Simulation summary

compound  case  theory  remark  decadic logarithm of the rate coefficient in s⁻¹ for reaction out of the adsorbed state at 250 °C
a-SiO$_{2}$ with an OH site density of 4.1 sites/nm²  reaction O-H* + Ru(dmpd)2 → O-Ru(dmpd)* + Hdmpd (Ru(dmpd)2 = bis(2,4-dimethylpentadienyl)ruthenium) at a full inhibitor layer of acetic acid (bound by AcOH + OH* → C2H3O2* + H2O; 3.4 per nm²), less one molecule per cell,, 1.45 nm² cell, gas at 10 Pa  transition-state theory on optB88-vdW//r2SCAN+rVV10  not checked against measurements; a lower path may exist; a spectator ligand has slipped on or left its metal; an unconfirmed saddle; one patch of a glass that a learned potential made; the slab has a lower form; with estimated vibrations  -6.1
β-Si3N4(0001) with 6.0 OH and 6.0 NH per nm²  reaction O-[C3H9Si]* + Hf(NMe2)4 → O-Hf(NMe2)3* + [C3H9Si]NMe2 (Hf(NMe2)4 = tetrakis(dimethylamido)hafnium) at a full inhibitor layer of (dimethylamino)trimethylsilane (bound by SiMe3(NMe2) + H* → SiC3H9* + C2H7N; 2.0 per nm²), 1.50 nm² cell, gas at 10 Pa  transition-state theory on ωB97M-V//r2SCAN+rVV10  not checked against measurements; from a constrained structure, not a true saddle; the slab has a lower form; with estimated vibrations  -8.3